DFT results

[Ir(C₃H₄N₂)(H₂O)₅]3+ (solvent: water), octahedral, singlet, ligand bound by 1 ring N, protonated at ring N; ligand, in any protonation state: pyrazole by B3LYP-D4/C-PCM with 12 explicit outer waters -> mean iridium–ring nitrogen bond length 2.013 angstrom, average Ir–OH₂ bond length 2.072 angstrom, number of hydrogen bonds donated to outer-sphere water molecules 10, no. of H-bonds accepted from outer H₂O 1